cubic Cu3Si(1 0 0) surface in Pm-3m, 2 Cu termination above CuSi by DFT (r2SCAN) → WF 4.6 eV